Computed values

When the transition state for the gas-phase ligand-exchange reaction MoI4 + SiH(CH3)3 → MoHI3 + SiI(CH3)3 (on the triplet surface) is calculated with ωB97X-D3(BJ), the length of the breaking Mo–I bond is 2.71 Å, the MBO of the breaking Mo–I bond is 0.86, the length of the breaking Si–H bond is 1.78 Å, the MBO of the breaking Si–H bond is 0.29, the bond-forming Mo···H distance is 1.71 Å and the Mayer bond order of the forming Mo-H bond is 0.60.